Simulation summary

## Ge3As4 in I-43d
DFT (PBEsol) results
ΔEf: 0.2 eV per atom

## CsRbSbF5 in Amm2, ε_biax = -0.8% in the (100) plane
DSH results
calculated electronic band gap: 8.6 eV

## Sr4NiPtZn2N2 in I4/mmm
hybrid DFT (HSE06) results
calculated electronic band gap: 0.0 eV

## LaAgMg3In2 in P-4m2
PBEsol+D3(BJ) results
ΔEf: -0.2 eV per atom

## LuIn3GaN5 in R3m
PET-OMat-S (machine-learned potential) results
volume per atom: 15 Å^3/atom

## KHBr2 in I4/mcm
DFT (PBEsol) results
stiffness matrix element C13: 6.63 GPa
stiffness matrix element C33: 16.97 GPa
stiffness matrix element C44: 5.20 GPa
ν_VRH: 0.269
polycrystalline longitudinal sound velocity: 2.716 km/s
isotropic aggregate VS: 1.528 km/s

## BaPb3Sb2O in I4mm
v2-sregTM results
calculated electronic band gap: 0.2 eV

## Ga4AlP5 in Imm2
r2SCAN-L results
remark: doubtful: it includes the strain energy of another functional's geometry
ΔEf: -0.5 eV per atom

## Ba2CaGeTe4 in P2/m, at the lattice parameters of Ba2CaSnTe4
ωB97X results
calculated electronic band gap: 6.3 eV

## HfSn2O6 in P-31m, on the lattice of HfPt2O6
DFT (r2SCAN) results
static relative permittivity: 14

## TaNi2Si2 in I4/mmm
HISS results
calculated electronic band gap: 0.0 eV

## PtAlGe in F-43m
DFT (PBEsol) results
maximum zone-centre vibrational frequency of the computational cell: 273.0 1/cm

## Li4CuNBrCl in Imm2, ε_biax = +0.5% in the (010) plane
DSH results
calculated Eg^dir: 3.917 eV

## SrPtGe3 in I4mm
optB88-vdW results
ΔEf: -0.6 eV per atom

## ScZnPO in R-3m
DFT (PBEsol) results
remark: doubtful
static relative permittivity: 25

## WP2 in Cmc2_1, ε_biax = -2% in the (100) plane
DFT (r2SCAN) results
density of states within about 0.2 eV of the Fermi energy: 0.178 states/eV per atom
total energy per atom referenced to zero strain: 16.61 meV per atom
average of the two in-plane principal stresses (tension taken as positive): -9.239 GPa